Relaxed structures from a DFT study of Hf on In's site next to N on O's site in In2O3 (Ia-3)

They can include metastable forms and reference structures, such as a clean host or a free molecule. Learned potentials proposed many of the starting structures, and made any amorphous part.

A periodic cell (HfIn63NO95), relaxed in DD-r2SCAN (23.2% exact exchange):
160
Lattice="-10.079 0 10.079 -10.079 0 -10.079 0 -10.079 -10.079" pbc="T T T"
O -8.886 -8.977 -16.675
O -11.63 -8.876 -16.228
In -10.062 -7.573 -15.457
In -7.557 -9.744 -15.114
O -13.554 -8.928 -14.006
O -11.143 -6.539 -13.966
O -8.971 -8.526 -13.925
O -6.227 -8.973 -13.561
In -9.749 -10.076 -12.594
In -4.7 -10.078 -12.596
In -7.558 -7.565 -12.597
In -12.651 -7.516 -12.59
In -10.405 -5.036 -12.579
O -11.284 -8.945 -11.655
O -8.878 -6.146 -11.638
O -3.934 -8.518 -11.273
O -6.145 -6.599 -11.273
O -11.175 -3.474 -11.287
O -8.527 -8.891 -11.182
O -14.026 -8.542 -11.249
O -11.617 -6.214 -11.175
In -10.083 -7.559 -10.423
In -12.6 -9.735 -10.086
In -2.519 -9.736 -10.083
In -7.561 -5.383 -10.081
In -12.603 -4.693 -10.077
In -15.126 -7.561 -9.735
In -5.044 -7.565 -9.745
In -10.077 -2.517 -9.739
O -16.679 -8.894 -8.967
O -6.598 -8.889 -8.967
O -13.564 -6.23 -8.976
O -3.482 -6.232 -8.995
O -8.521 -3.85 -8.974
O -11.634 -1.186 -8.974
O -11.186 -8.525 -8.893
O -1.103 -8.517 -8.89
O -8.973 -6.599 -8.894
O -14.017 -3.479 -8.874
O -13.929 -8.978 -8.511
O -3.852 -8.976 -8.528
O -16.313 -6.145 -8.513
O -6.231 -6.147 -8.53
O -11.267 -3.928 -8.529
O -8.887 -1.106 -8.522
In -10.417 -10.074 -7.561
In -17.639 -7.56 -7.561
In -12.6 -7.56 -7.561
In -7.556 -7.556 -7.554
In -2.521 -7.566 -7.579
In -14.779 -5.039 -7.557
In -9.74 -5.04 -7.564
In -4.703 -5.042 -7.584
In -12.601 -2.518 -7.557
In -7.555 -2.522 -7.56
In -10.418 -0.002 -7.56
In -5.38 -10.072 -7.549
O -8.882 -8.972 -6.594
O -11.272 -6.145 -6.601
O -16.313 -3.933 -6.593
O -6.205 -3.933 -6.598
O -13.928 -1.104 -6.594
O -1.235 -6.108 -6.545
O -3.903 -6.567 -6.272
O -16.227 -8.523 -6.226
O -6.126 -8.5 -6.217
O -14.014 -6.598 -6.229
O -8.529 -6.222 -6.158
O -8.967 -3.48 -6.229
O -11.183 -1.554 -6.227
O -11.634 -8.892 -6.147
O -18.618 -6.228 -6.149
O -13.563 -3.851 -6.143
O -3.436 -3.873 -6.102
O -6.596 -1.19 -6.147
In -10.076 -7.557 -5.382
In -15.121 -2.522 -5.379
In -5.046 -2.521 -5.372
In -7.548 -9.725 -5.03
In -12.6 -5.381 -5.041
Hf -2.538 -5.388 -5.007
In -17.646 -4.699 -5.039
In -7.566 -4.696 -5.034
In -12.597 -0.345 -5.036
In -15.12 -7.559 -4.7
In -5.033 -7.528 -4.671
In -10.078 -2.519 -4.695
O -1.598 -3.861 -3.979
O -13.562 -8.892 -3.937
O -11.188 -6.597 -3.854
O -16.684 -6.23 -3.939
O -6.666 -6.23 -3.929
O -11.639 -3.854 -3.933
O -16.237 -3.487 -3.85
O -6.16 -3.471 -3.855
O -8.524 -1.186 -3.929
O -8.984 -8.526 -3.848
O -14.016 -1.581 -3.847
O -3.931 -1.558 -3.849
N -3.814 -6.097 -3.553
O -6.233 -8.975 -3.474
O -13.934 -6.145 -3.484
O -18.99 -3.922 -3.486
O -8.901 -3.925 -3.478
O -11.267 -1.113 -3.479
In -9.737 -10.078 -2.519
In -12.6 -7.559 -2.524
In -7.564 -7.555 -2.515
In -5.345 -5.052 -2.538
In -15.464 -5.041 -2.521
In -10.421 -5.041 -2.522
In -17.638 -2.516 -2.519
In -12.601 -2.526 -2.52
In -7.559 -2.523 -2.515
In -2.526 -2.512 -2.509
In -14.775 -0.005 -2.525
O -11.27 -8.975 -1.559
O -16.306 -1.109 -1.555
O -6.231 -1.101 -1.552
O -8.9 -6.142 -1.546
O -13.934 -3.939 -1.549
O -3.842 -3.895 -1.522
O -6.157 -6.6 -1.177
O -11.187 -3.485 -1.185
O -19.051 -1.556 -1.189
O -8.976 -1.555 -1.186
O -8.526 -8.89 -1.101
O -11.639 -6.231 -1.112
O -16.678 -3.851 -1.106
O -6.586 -3.857 -1.116
O -13.557 -1.199 -1.102
O -3.485 -1.175 -1.104
In -10.079 -7.556 -0.344
In -15.117 -2.52 -0.341
In -5.043 -2.517 -0.334
In -7.555 -5.377 -0.005
In -12.596 -4.7 -0.006
In -17.635 -0.341 -0.001
In -7.561 -0.34 0.003
In -10.077 -2.521 0.341
O -8.521 -3.849 1.107
O -11.635 -1.189 1.104
O -8.985 -6.593 1.199
O -14.008 -3.483 1.205
O -16.221 -1.561 1.19
O -6.147 -1.552 1.194
O -11.27 -3.94 1.564
O -8.891 -1.106 1.561
In -9.741 -5.039 2.522
In -12.594 -2.514 2.517
In -7.558 -2.517 2.522
In -15.459 -0.003 2.522
O -13.932 -1.126 3.486
O -11.185 -1.557 3.849
O -8.977 -3.482 3.851
O -6.596 -1.182 3.937
In -12.599 -0.342 5.039
In -10.073 -2.506 5.378
O -8.518 -1.186 6.145
O -11.267 -1.118 6.597

A periodic cell (HfIn63NO95, charge +2), relaxed in r2SCAN:
160
Lattice="-10.1569 0 10.1569 -10.1569 0 -10.1569 0 -10.1569 -10.1569" pbc="T T T"
O -8.971 -9.042 -16.831
O -11.732 -8.958 -16.404
In -10.167 -7.615 -15.59
In -7.645 -9.822 -15.242
O -13.664 -8.949 -14.127
O -11.274 -6.583 -14.052
O -9.076 -8.584 -14.046
O -6.321 -9.047 -13.673
In -9.832 -10.155 -12.696
In -12.696 -7.603 -12.695
In -7.639 -7.623 -12.697
In -10.496 -5.061 -12.677
O -11.369 -9.03 -11.725
O -8.962 -6.183 -11.724
O -14.122 -8.59 -11.36
O -3.98 -8.6 -11.371
O -6.204 -6.655 -11.357
O -11.267 -3.464 -11.364
O -8.605 -8.956 -11.272
O -11.722 -6.256 -11.277
In -10.161 -7.614 -10.496
In -2.58 -9.879 -10.193
In -7.614 -5.43 -10.154
In -12.695 -9.817 -10.146
In -12.696 -4.736 -10.142
In -15.218 -7.615 -9.812
In -5.084 -7.63 -9.827
In -10.16 -2.538 -9.806
O -16.811 -8.949 -9.062
O -1.121 -8.615 -9.099
O -3.501 -6.288 -9.062
O -8.587 -3.871 -9.059
O -6.656 -8.963 -9.032
O -11.268 -8.594 -8.953
O -9.04 -6.648 -8.951
O -13.657 -6.281 -9.043
O -14.125 -3.511 -8.951
O -11.733 -1.209 -9.038
O -3.873 -9.055 -8.607
O -14.039 -9.043 -8.582
O -16.417 -6.198 -8.583
O -6.268 -6.199 -8.591
O -11.353 -3.964 -8.594
O -8.956 -1.118 -8.625
In -2.543 -7.625 -7.652
In -15.584 -10.154 -7.62
In -10.5 -10.148 -7.594
In -17.756 -7.616 -7.601
In -12.693 -7.608 -7.624
In -7.61 -7.61 -7.618
In -14.877 -5.079 -7.614
In -9.813 -5.078 -7.621
In -4.73 -5.086 -7.624
In -12.697 -2.544 -7.611
In -7.613 -2.549 -7.619
In -10.505 -0.005 -7.643
O -1.196 -6.2 -6.67
O -16.419 -3.961 -6.651
O -6.266 -3.965 -6.651
O -8.959 -9.034 -6.606
O -11.352 -6.191 -6.649
O -14.044 -1.115 -6.645
O -16.361 -8.598 -6.284
O -6.183 -8.59 -6.277
O -14.122 -6.648 -6.279
O -3.95 -6.645 -6.292
O -9.04 -3.509 -6.286
O -11.269 -1.563 -6.281
O -11.726 -8.947 -6.191
O -18.74 -6.283 -6.186
O -8.58 -6.281 -6.182
O -13.656 -3.879 -6.186
O -3.496 -3.878 -6.181
O -6.653 -1.199 -6.2
In -10.15 -7.604 -5.428
In -15.22 -2.541 -5.419
In -5.081 -2.541 -5.422
In -7.593 -9.813 -5.109
In -12.697 -5.427 -5.08
In -2.533 -5.407 -5.085
In -17.732 -4.762 -5.098
In -7.614 -4.722 -5.086
In -12.694 -0.34 -5.086
In -15.272 -7.602 -4.751
In -5.058 -7.613 -4.751
In -10.164 -2.542 -4.74
O -13.767 -8.956 -4.013
O -16.803 -6.278 -3.952
O -6.63 -6.269 -3.98
O -11.723 -3.893 -3.957
O -8.608 -1.201 -3.963
O -11.256 -6.668 -3.888
O -1.559 -3.755 -3.94
O -16.346 -3.514 -3.882
O -6.189 -3.492 -3.878
O -14.123 -1.565 -3.871
O -3.908 -1.568 -3.887
O -9.031 -8.623 -3.817
O -6.305 -9.051 -3.499
O -14.025 -6.206 -3.51
O -3.87 -6.179 -3.523
O -19.097 -3.972 -3.524
O -8.957 -3.975 -3.514
O -11.369 -1.122 -3.507
In -12.711 -7.681 -2.599
In -10.498 -5.095 -2.558
In -5.413 -5.066 -2.554
Hf -9.625 -10.121 -2.506
In -7.573 -7.558 -2.545
In -15.562 -5.102 -2.528
In -17.747 -2.588 -2.541
In -12.694 -2.55 -2.539
In -7.642 -2.534 -2.539
In -2.603 -2.544 -2.481
In -14.883 0.001 -2.538
In -4.788 -0.002 -2.54
N -11.534 -9.539 -1.965
O -8.936 -6.189 -1.561
O -14.028 -3.979 -1.565
O -16.466 -1.107 -1.585
O -6.318 -1.117 -1.567
O -3.884 -3.993 -1.549
O -19.197 -1.523 -1.256
O -6.181 -6.641 -1.197
O -11.274 -3.566 -1.185
O -9.074 -1.569 -1.187
O -8.679 -8.946 -1.086
O -11.708 -6.39 -1.137
O -16.794 -3.883 -1.11
O -6.651 -3.881 -1.132
O -13.666 -1.207 -1.103
O -3.606 -1.242 -1.099
In -10.107 -7.512 -0.273
In -15.219 -2.553 -0.338
In -5.122 -2.562 -0.322
In -7.575 -5.397 0.019
In -12.69 -4.763 -0.006
In -17.736 -0.355 0.037
In -7.643 -0.336 0.005
In -10.165 -2.544 0.353
O -8.582 -3.875 1.107
O -9.001 -6.621 1.229
O -14.109 -3.524 1.203
O -16.337 -1.577 1.198
O -6.206 -1.56 1.206
O -11.73 -1.199 1.176
O -11.352 -3.961 1.586
O -8.972 -1.116 1.599
In -9.806 -5.083 2.535
In -7.598 -2.542 2.523
In -5.415 0 2.534
In -12.701 -2.549 2.554
O -14.05 -1.126 3.495
O -9.008 -3.539 3.841
O -11.301 -1.528 4.043
O -6.661 -1.212 3.989
In -12.787 -0.277 5.038
In -10.107 -2.651 5.342
O -8.752 -1.195 6.172
O -11.569 -0.526 7.127

A periodic cell (HfIn63NO95, charge +1, net moment 1 μB), relaxed in r2SCAN:
160
Lattice="-10.1569 0 10.1569 -10.1569 0 -10.1569 0 -10.1569 -10.1569" pbc="T T T"
O -8.956 -9.045 -16.804
O -11.72 -8.936 -16.338
In -10.122 -7.636 -15.572
In -7.61 -9.818 -15.23
O -13.685 -8.932 -14.137
O -11.238 -6.584 -14.085
O -9.035 -8.59 -14.028
O -6.272 -9.041 -13.663
In -4.736 -10.155 -12.691
In -12.699 -7.609 -12.695
In -7.607 -7.623 -12.687
In -10.471 -5.072 -12.67
O -11.361 -9.024 -11.747
O -8.945 -6.197 -11.722
O -14.125 -8.591 -11.359
O -11.265 -3.506 -11.374
O -8.591 -8.962 -11.271
O -3.96 -8.585 -11.343
O -6.187 -6.647 -11.347
O -11.714 -6.267 -11.286
In -10.152 -7.62 -10.502
In -12.699 -9.807 -10.163
In -2.537 -9.812 -10.155
In -7.612 -5.421 -10.152
In -12.694 -4.735 -10.155
In -15.239 -7.618 -9.816
In -5.082 -7.623 -9.807
In -10.152 -2.538 -9.813
O -16.806 -8.961 -9.041
O -6.65 -8.964 -9.044
O -11.275 -8.585 -8.969
O -9.04 -6.646 -8.961
O -13.665 -6.277 -9.048
O -3.503 -6.276 -8.986
O -8.58 -3.881 -9.037
O -14.119 -3.508 -8.96
O -11.725 -1.195 -9.042
O -1.116 -8.582 -8.948
O -14.038 -9.043 -8.586
O -3.884 -9.038 -8.573
O -16.436 -6.194 -8.589
O -6.271 -6.2 -8.576
O -11.35 -3.958 -8.596
O -8.956 -1.116 -8.587
In -15.578 -10.156 -7.618
In -10.501 -10.151 -7.625
In -17.772 -7.62 -7.622
In -12.697 -7.615 -7.62
In -7.63 -7.624 -7.626
In -2.541 -7.642 -7.613
In -14.892 -5.078 -7.619
In -9.812 -5.076 -7.617
In -4.744 -5.069 -7.628
In -12.697 -2.538 -7.618
In -7.613 -2.537 -7.617
In -10.495 -0.005 -7.618
O -8.963 -9.04 -6.649
O -11.353 -6.191 -6.649
O -1.248 -6.144 -6.609
O -16.437 -3.967 -6.647
O -6.242 -3.956 -6.638
O -14.038 -1.111 -6.647
O -16.353 -8.586 -6.274
O -6.196 -8.594 -6.295
O -14.12 -6.647 -6.278
O -9.03 -3.506 -6.276
O -11.273 -1.561 -6.276
O -11.729 -8.96 -6.199
O -3.931 -6.605 -6.174
O -18.767 -6.274 -6.203
O -8.581 -6.276 -6.193
O -13.667 -3.877 -6.195
O -3.441 -3.903 -6.17
O -6.647 -1.196 -6.194
In -10.161 -7.614 -5.421
In -15.237 -2.54 -5.421
In -5.084 -2.528 -5.411
In -7.633 -9.821 -5.087
In -12.699 -5.42 -5.079
Hf -2.479 -5.379 -5.109
In -17.777 -4.736 -5.079
In -7.618 -4.736 -5.08
In -12.699 -0.342 -5.078
In -5.124 -7.666 -4.75
In -15.235 -7.615 -4.736
In -10.158 -2.54 -4.736
O -13.666 -8.964 -3.958
O -16.815 -6.276 -3.963
O -6.624 -6.299 -3.982
O -11.731 -3.877 -3.962
O -1.609 -3.891 -4.013
O -8.593 -1.197 -3.965
O -9.044 -8.587 -3.882
O -11.278 -6.647 -3.878
O -16.359 -3.508 -3.88
O -6.215 -3.501 -3.887
O -14.123 -1.56 -3.879
O -3.957 -1.577 -3.879
O -6.289 -9.059 -3.511
O -14.043 -6.195 -3.508
N -3.775 -6.034 -3.528
O -8.962 -3.97 -3.51
O -19.139 -3.949 -3.516
O -11.362 -1.109 -3.51
In -9.814 -10.156 -2.533
In -12.7 -7.617 -2.538
In -7.624 -7.624 -2.536
In -15.58 -5.078 -2.539
In -10.507 -5.079 -2.538
In -5.44 -5.063 -2.538
In -17.773 -2.538 -2.535
In -12.698 -2.54 -2.537
In -7.627 -2.536 -2.54
In -2.537 -2.524 -2.527
In -14.896 -0.005 -2.533
In -9.816 -0.002 -2.54
O -11.356 -9.043 -1.567
O -8.964 -6.197 -1.571
O -14.039 -3.966 -1.558
O -3.864 -3.959 -1.567
O -16.434 -1.117 -1.565
O -6.277 -1.118 -1.571
O -6.204 -6.651 -1.202
O -11.275 -3.512 -1.193
O -19.198 -1.572 -1.197
O -9.045 -1.569 -1.2
O -8.59 -8.961 -1.112
O -11.737 -6.28 -1.105
O -16.806 -3.882 -1.116
O -6.646 -3.882 -1.12
O -13.665 -1.199 -1.113
O -3.512 -1.193 -1.111
In -10.16 -7.618 -0.345
In -15.235 -2.54 -0.342
In -5.08 -2.539 -0.342
In -7.619 -5.426 -0.004
In -12.694 -4.737 0.007
In -17.773 -0.345 0.002
In -7.621 -0.347 -0.002
In -10.155 -2.539 0.341
O -8.584 -3.881 1.109
O -11.724 -1.192 1.106
O -9.053 -6.648 1.203
O -14.116 -3.511 1.212
O -16.346 -1.573 1.2
O -6.197 -1.575 1.195
O -11.353 -3.964 1.579
O -8.961 -1.118 1.571
In -9.803 -5.072 2.528
In -12.692 -2.517 2.521
In -7.617 -2.543 2.536
In -5.428 -0.015 2.532
O -14.042 -1.134 3.512
O -9.045 -3.511 3.88
O -11.274 -1.568 3.878
O -6.652 -1.2 3.961
In -12.696 -0.341 5.078
In -10.14 -2.513 5.414
O -8.585 -1.195 6.2
O -11.349 -1.129 6.647

A periodic cell (HfIn63NO95), relaxed in r2SCAN:
160
Lattice="-10.1569 0 10.1569 -10.1569 0 -10.1569 0 -10.1569 -10.1569" pbc="T T T"
O -8.957 -9.044 -16.804
O -11.722 -8.946 -16.355
In -10.142 -7.63 -15.575
In -7.616 -9.819 -15.231
O -13.658 -8.996 -14.114
O -11.233 -6.589 -14.077
O -9.039 -8.592 -14.033
O -6.274 -9.041 -13.665
In -9.824 -10.155 -12.691
In -4.736 -10.156 -12.693
In -12.748 -7.573 -12.69
In -7.617 -7.623 -12.695
In -10.488 -5.076 -12.677
O -11.37 -9.011 -11.748
O -8.948 -6.196 -11.73
O -3.963 -8.582 -11.359
O -6.195 -6.652 -11.359
O -11.263 -3.5 -11.373
O -8.592 -8.962 -11.27
O -14.133 -8.605 -11.337
O -11.709 -6.261 -11.264
In -10.161 -7.618 -10.505
In -12.698 -9.809 -10.165
In -2.538 -9.81 -10.16
In -7.62 -5.425 -10.158
In -12.7 -4.728 -10.155
In -15.243 -7.62 -9.81
In -5.083 -7.623 -9.82
In -10.155 -2.536 -9.813
O -3.507 -6.279 -9.063
O -16.81 -8.964 -9.034
O -6.65 -8.959 -9.035
O -11.275 -8.59 -8.964
O -1.114 -8.58 -8.959
O -9.041 -6.651 -8.964
O -13.668 -6.276 -9.043
O -8.585 -3.881 -9.041
O -11.725 -1.194 -9.041
O -14.124 -3.505 -8.944
O -14.038 -9.046 -8.576
O -3.883 -9.044 -8.592
O -16.438 -6.194 -8.578
O -6.278 -6.196 -8.595
O -11.353 -3.956 -8.594
O -8.957 -1.116 -8.586
In -10.499 -10.152 -7.619
In -5.423 -10.151 -7.608
In -17.776 -7.618 -7.619
In -12.698 -7.618 -7.62
In -7.615 -7.615 -7.612
In -2.542 -7.623 -7.636
In -14.893 -5.079 -7.616
In -9.814 -5.079 -7.623
In -4.738 -5.083 -7.641
In -12.698 -2.537 -7.615
In -7.613 -2.542 -7.618
In -10.5 -0.001 -7.618
O -11.357 -6.194 -6.653
O -8.953 -9.041 -6.646
O -1.25 -6.151 -6.589
O -16.438 -3.963 -6.645
O -6.25 -3.962 -6.65
O -14.037 -1.114 -6.646
O -16.355 -8.588 -6.273
O -6.175 -8.565 -6.264
O -14.121 -6.65 -6.276
O -3.93 -6.616 -6.316
O -9.034 -3.506 -6.276
O -11.271 -1.567 -6.274
O -11.725 -8.963 -6.196
O -18.763 -6.275 -6.198
O -8.593 -6.269 -6.206
O -13.667 -3.882 -6.192
O -6.648 -1.198 -6.196
O -3.456 -3.908 -6.146
In -10.154 -7.616 -5.424
In -15.238 -2.541 -5.422
In -5.083 -2.541 -5.414
In -7.606 -9.8 -5.069
In -12.698 -5.424 -5.08
In -17.783 -4.735 -5.078
In -7.624 -4.732 -5.073
In -12.695 -0.347 -5.075
Hf -2.555 -5.427 -5.048
In -15.237 -7.617 -4.735
In -5.071 -7.586 -4.71
In -10.155 -2.538 -4.73
O -13.666 -8.962 -3.965
O -16.815 -6.277 -3.968
O -6.714 -6.277 -3.958
O -11.73 -3.885 -3.962
O -1.617 -3.896 -4.011
O -8.588 -1.194 -3.957
O -9.051 -8.59 -3.879
O -11.276 -6.65 -3.886
O -16.366 -3.512 -3.881
O -6.208 -3.497 -3.887
O -14.123 -1.594 -3.878
O -3.96 -1.572 -3.88
N -3.839 -6.141 -3.588
O -6.28 -9.042 -3.5
O -14.044 -6.194 -3.51
O -19.141 -3.951 -3.511
O -8.97 -3.955 -3.504
O -11.353 -1.124 -3.504
In -5.383 -5.092 -2.56
In -9.812 -10.155 -2.539
In -12.697 -7.618 -2.543
In -7.622 -7.614 -2.535
In -15.585 -5.08 -2.54
In -10.502 -5.08 -2.541
In -17.775 -2.535 -2.538
In -12.699 -2.545 -2.539
In -7.616 -2.543 -2.535
In -2.544 -2.532 -2.529
In -14.889 -0.005 -2.545
O -11.355 -9.043 -1.572
O -8.969 -6.191 -1.56
O -14.044 -3.968 -1.562
O -16.431 -1.119 -1.568
O -6.278 -1.112 -1.566
O -3.872 -3.926 -1.537
O -6.204 -6.652 -1.186
O -11.275 -3.511 -1.192
O -19.197 -1.569 -1.197
O -9.044 -1.569 -1.194
O -8.591 -8.96 -1.111
O -11.73 -6.278 -1.122
O -16.809 -3.882 -1.116
O -6.636 -3.889 -1.128
O -13.662 -1.207 -1.113
O -3.51 -1.183 -1.114
In -10.157 -7.614 -0.347
In -15.234 -2.54 -0.343
In -5.082 -2.537 -0.338
In -7.613 -5.419 -0.005
In -12.694 -4.736 -0.006
In -17.772 -0.344 -0.001
In -7.619 -0.344 0.003
In -10.155 -2.541 0.345
O -8.586 -3.881 1.117
O -11.726 -1.197 1.114
O -9.054 -6.645 1.207
O -14.115 -3.509 1.214
O -16.348 -1.574 1.198
O -6.196 -1.566 1.202
O -11.356 -3.97 1.577
O -8.961 -1.117 1.574
In -9.818 -5.078 2.543
In -12.691 -2.535 2.538
In -7.617 -2.537 2.541
In -15.58 -0.002 2.542
O -14.042 -1.137 3.512
O -9.045 -3.508 3.882
O -11.274 -1.57 3.881
O -6.649 -1.191 3.965
In -12.697 -0.345 5.078
In -10.152 -2.527 5.421
O -8.584 -1.194 6.194
O -11.353 -1.129 6.649
